First-principles data

compound  case  theory  remark  result
OH-terminated α-cristobalite SiO2(101) bearing 4.9 single Si–OH groups per square nanometer  O atom (in Cl3H2Hf2O3; bonded to H and 2 Hf) of the adsorbed product of the step Hf-O-H* + HfCl4 → Hf-O-HfCl3* + HCl (earlier: HfCl4 binds at O-H and loses Cl as HCl, then H2O replaces the grafted group's Cl with OH, releasing HCl (three times)), coverage 0.61 per nm²  r²SCAN on r²SCAN+rVV10 geometries  the product may have lower forms  Bader charge of O (ground state) -1.32 e; Bader charge of O (with the core hole, counting its charge) -0.82 e; adsorbate's gain of Bader electrons with the core hole (which overstates the charge transfer) 0.14
gaseous Ta(SiCl3)Cl4  name: tetrachloro(trichlorosilyl)tantalum  ωB97M-V without VV10//ωB97X-D3(BJ)  not checked against measurements  mean static electronic polarizability 25.0 Å³